Computed values

Compound	Symmetry	Case	Functional	Theoretical band-gap energy [eV]
tetragonal V3Se2	No. 139	on the lattice of V3Te2	HSEsol	0.00